## Si(111), with one H on each top Si atom, etch step (*Si)SiF3 → *SiF + SiF2(g) (SiF2 leaving; once the site has reacted with 2 HF), 1.15 nm² cell
RPBE//r2SCAN+rVV10 results
remark: r2SCAN+rVV10 missed its lab check on barriers
activation barrier: 2.12 eV
reverse barrier (from the adsorbed products): 0.73 eV